DFT results

NbMo (C2/m) | r2SCAN | D(E) averaged from about 0.2 eV below to about 0.2 eV above E_F: 0.632 states/eV per atom | free-carrier plasma energy averaged over all directions: 7.208 eV | directionally averaged resistivity–mean free path product: 7.414 10⁻¹⁶ Ω m²
V4MoAl (P4/mmm), under 2 GPa pressure | PBEsol | D(E) averaged from about 0.2 eV below to about 0.2 eV above E_F: 0.791 states/eV per atom
AuSn (P6/mmm) | HSE03 (remark: doubtful: it relaxed to a cell whose proportions differ from the given one's by over 8%) | D(E) averaged from about 0.2 eV below to about 0.2 eV above E_F: 0.365 states/eV per atom
Hf2NbAl (P4/mmm), with the lattice vectors of Hf2ZrAl | PBEsol | D(E) averaged from about 0.2 eV below to about 0.2 eV above E_F: 1.007 states/eV per atom | average Fermi velocity: 3.136 10⁵ m/s | free-carrier plasma energy averaged over all directions: 4.199 eV | bare in-plane plasma frequency ω_p,ab: 3.942 eV | unscreened plasma frequency along c: 4.670 eV | directionally averaged resistivity–mean free path product: 11.22 10⁻¹⁶ Ω m²
CoPt2Pd (P4/mmm) | r2SCAN | D(E) averaged from about 0.2 eV below to about 0.2 eV above E_F: 0.816 states/eV per atom | average Fermi velocity: 4.879 10⁵ m/s | DOS spin polarization near E_F: -46.63 % | largest local magnetic moment (spin contribution): 2.247 μ_B
VSe2 (P63mc) | r²SCAN+D3(BJ) | D(E) averaged from about 0.2 eV below to about 0.2 eV above E_F: 0.510 states/eV per atom | DOS spin polarization near E_F: 84.37 % | largest local magnetic moment (spin contribution): 1.298 μ_B
Ag2Zn3 (P-3m1) | SOGGA | D(E) averaged from about 0.2 eV below to about 0.2 eV above E_F: 0.346 states/eV per atom
RuSi2Al6 (P-62m), with the lattice vectors of RuGa2Al6 | r2SCAN (remark: doubtful) | D(E) averaged from about 0.2 eV below to about 0.2 eV above E_F: 0.370 states/eV per atom
Ag4CaSb2 (R-3m) | MS-PBEl | D(E) averaged from about 0.2 eV below to about 0.2 eV above E_F: 0.147 states/eV per atom
PtSiP2 (P-4m2) | HSE06 | D(E) averaged from about 0.2 eV below to about 0.2 eV above E_F: 0.213 states/eV per atom | average Fermi velocity: 7.377 10⁵ m/s
CaAgCuSi2 (I-4m2), under 6 GPa pressure | LDA | D(E) averaged from about 0.2 eV below to about 0.2 eV above E_F: 0.256 states/eV per atom
YTaB4 (P6/mmm), with the lattice vectors of YVB4 | SCAN | D(E) averaged from about 0.2 eV below to about 0.2 eV above E_F: 0.138 states/eV per atom
Pd7In (I4/mmm), +1% strain applied along the [100] axis | PBEsol | D(E) averaged from about 0.2 eV below to about 0.2 eV above E_F: 1.268 states/eV per atom | strain energy: 0.364 meV/atom | uniaxial stress (+ tensile, − compressive): 0.732 GPa
Ti2TaW3 (P3m1) | M06-SX | D(E) averaged from about 0.2 eV below to about 0.2 eV above E_F: 0.463 states/eV per atom
Rh2CuGa (Fm-3m), with the lattice vectors of Rh2CuSn | r2SCAN | D(E) averaged from about 0.2 eV below to about 0.2 eV above E_F: 1.020 states/eV per atom | average Fermi velocity: 3.492 10⁵ m/s | free-carrier plasma energy averaged over all directions: 5.755 eV | directionally averaged resistivity–mean free path product: 7.918 10⁻¹⁶ Ω m²
FeTaF6 (Fm-3m) | PBEsol | D(E) averaged from about 0.2 eV below to about 0.2 eV above E_F: 0.600 states/eV per atom | DOS spin polarization near E_F: -100 % | G_Hill: 22.44 GPa | Young's modulus E in the Hill approximation: 61.22 GPa | c11: 149.2 GPa | c12: 37.99 GPa
trigonal BaSi2 | r²SCAN+rVV10+SOC | D(E) averaged from about 0.2 eV below to about 0.2 eV above E_F: 0.299 states/eV per atom | average Fermi velocity: 5.724 10⁵ m/s
Mn2Fe2Ni (I4mm), -0.5% uniaxial strain along [001] | r2SCAN | D(E) averaged from about 0.2 eV below to about 0.2 eV above E_F: 0.586 states/eV per atom | DOS spin polarization near E_F: -52.25 % | largest local magnetic moment (spin contribution): 3.855 μ_B | strain energy: -0.003 meV/atom | uniaxial stress (+ tensile, − compressive): -0.061 GPa
LaRhGa3 (I4mm) | PBEsol | D(E) averaged from about 0.2 eV below to about 0.2 eV above E_F: 0.594 states/eV per atom | G_Hill: 31.86 GPa | Young's modulus E in the Hill approximation: 85.98 GPa | c11: 135.9 GPa | c12: 56.59 GPa | c13: 83.82 GPa
LaIrSb2 (P4/nmm) | PBEsol | D(E) averaged from about 0.2 eV below to about 0.2 eV above E_F: 0.570 states/eV per atom
Mo2Sn3Pb (Fmm2) | rSCAN | D(E) averaged from about 0.2 eV below to about 0.2 eV above E_F: 0.452 states/eV per atom
Ta3CrMo2 (P4/mmm), with the lattice vectors of Ta3WMo2 | MS-B86bl | D(E) averaged from about 0.2 eV below to about 0.2 eV above E_F: 0.854 states/eV per atom
α-Ti | WC | D(E) averaged from about 0.2 eV below to about 0.2 eV above E_F: 1.171 states/eV per atom | average Fermi velocity: 2.629 10⁵ m/s
SrAuSi (P63/mmc) | PBEsol | D(E) averaged from about 0.2 eV below to about 0.2 eV above E_F: 0.689 states/eV per atom | G_Hill: 32.98 GPa | Young's modulus E in the Hill approximation: 85.35 GPa | c11: 141.1 GPa | c12: 72.30 GPa | c13: 37.43 GPa
TaMo6 (R-3m), (0001) biaxial strain, ε_∥ = +2%, ε_⊥ = 0 | r²SCAN+SOC | D(E) averaged from about 0.2 eV below to about 0.2 eV above E_F: 0.491 states/eV per atom | strain energy: 22.24 meV/atom | mean in-plane stress (negative in compression): 10.67 GPa
Ta2CrMn2Co (C2/m) | PBEsol | D(E) averaged from about 0.2 eV below to about 0.2 eV above E_F: 1.343 states/eV per atom
TiRu2RhAl2 (P4mm) | WC | D(E) averaged from about 0.2 eV below to about 0.2 eV above E_F: 0.342 states/eV per atom
Hf3C2N (I4/mmm) | HSE06 | D(E) averaged from about 0.2 eV below to about 0.2 eV above E_F: 0.147 states/eV per atom
WPtAg (P4/nmm), +2.4% equibiaxial strain in (001) | TM | D(E) averaged from about 0.2 eV below to about 0.2 eV above E_F: 0.392 states/eV per atom | strain energy: 20.16 meV/atom | mean in-plane stress (negative in compression): 8.018 GPa
TaNbCS2 (C2/m) | r2SCAN | D(E) averaged from about 0.2 eV below to about 0.2 eV above E_F: 0.272 states/eV per atom
MgYRh4 (F-43m) | TM | D(E) averaged from about 0.2 eV below to about 0.2 eV above E_F: 0.807 states/eV per atom
LuScIn (P4/nmm) | AM05 | D(E) averaged from about 0.2 eV below to about 0.2 eV above E_F: 1.237 states/eV per atom